{"compound": "Ga₂In₂Mg₇", "space_group": "C2/m, no. 12", "method": "DFT-r2SCAN", "permittivity at 633 nm (ε1)": -30, "permittivity at 633 nm (ε2)": 23}